{"formula": "monoclinic ZrO2", "sg": "P21/c", "case": "Cr on Zr's site, charge 0, spin 1, about C1 symmetry, nucleus: Zr with 7 O at 2.04 to 2.28 Å, 3.1 Å from the atom with the most spin", "xc": "HSE06 hybrid DFT", "remark": "not checked against measurements", "⁹¹Zr nuclear quadrupole coupling constant (NQCC) [MHz]": -25.9, "EFG asymmetry parameter η": 0.45}
{"formula": "wurtzite AlN", "sg": "P63mc", "case": "Y on Al's site next to Zr on Al's site, charge -1, spin 1, about Cs symmetry, nucleus: Zr with 5 N at 2.10 to 2.79 Å, part of the defect and with the most spin", "xc": "HSE06 hybrid DFT", "remark": "not checked against measurements; sensitive to the k-mesh", "⁹¹Zr nuclear quadrupole coupling constant (NQCC) [MHz]": -30.7, "EFG asymmetry parameter η": 0.24}
{"formula": "zircon-type ZrSiO₄", "case": "Si-site Al (AlSi), charge 0, spin 1/2, about Cs symmetry, nucleus: Zr with 8 O at 2.07 to 2.30 Å, 2.22 Å from the atom with the most spin", "xc": "DD-PBE0 on HSE06 geometries", "remark": "a lower, rearranged state exists; the sign means little, as η is near 1", "⁹¹Zr nuclear quadrupole coupling constant (NQCC) [MHz]": -14.7}
{"formula": "HfZrO₄", "sg": "Pc, no. 7", "case": "Hf-site Sr next to Zr-site La (SrHf–LaZr), polar orthorhombic phase, Hf and Zr in alternate (001) planes, charge 0, spin 1/2, about C1 symmetry, nucleus: Zr with 8 O at 2.03 to 2.59 Å, 2.2 Å from the atom with the most spin", "xc": "DD-PBE0 on HSE06 geometries", "remark": "the defect's images may have set the spin's place", "⁹¹Zr nuclear quadrupole coupling constant (NQCC) [MHz]": 40.7, "spin-up minus spin-down electron count in the atom's Voronoi cell [electrons]": -0.017}
{"formula": "cubic Y₂O₃", "case": "Y-site Zr next to Y-site Si (ZrY–SiY), charge +1, spin 1/2, on the Y site with 6 O at a mean 2.28 Å and the Y site with 6 O at a mean 2.28 Å, about C1 symmetry, nucleus: Zr with 6 O at 2.05 to 2.76 Å, part of the defect and with the most spin", "xc": "PBEsol on HSE06 geometries", "remark": "not checked against measurements; this charge is never the stable one", "⁹¹Zr nuclear quadrupole coupling constant (NQCC) [MHz]": -52.8}
{"formula": "HfO2", "sg": "Pca21", "case": "Si on Hf's site next to Zr on Hf's site, charge -1, spin 1/2, about C1 symmetry, nucleus: Zr with 7 O at 2.06 to 2.26 Å, part of the defect, 3.26 Å from the atom with the most spin", "xc": "PBEsol on HSE06 geometries", "remark": "the electron may be partly the host's own", "⁹¹Zr nuclear quadrupole coupling constant (NQCC) [MHz]": 26.2, "spin-up minus spin-down electron count in the atom's Voronoi cell [electrons]": 0.011}
{"formula": "hexagonal La₂O₃", "case": "vacancy on the O sublattice next to La-site Zr (VO–ZrLa), charge 0, spin 1/2, on the O site with 4 La at a mean 2.39 Å, about Cs symmetry, nucleus: Zr with 4 O at 2.06 to 2.24 Å, part of the defect and with the most spin", "xc": "PBEsol on HSE06 geometries", "remark": "not checked against measurements; this charge is never the stable one", "⁹¹Zr nuclear quadrupole coupling constant (NQCC) [MHz]": -72.2}
{"formula": "α-Al₂O₃", "case": "Al-site Zr next to Al-site La (ZrAl–LaAl), charge 0, spin 1/2, about C3 symmetry, nucleus: Zr with 6 O at 2.08 to 2.13 Å, part of the defect and with the most spin", "xc": "DD-PBE0 on HSE06 geometries", "remark": "not checked against measurements", "⁹¹Zr nuclear quadrupole coupling constant (NQCC) [MHz]": 7.27}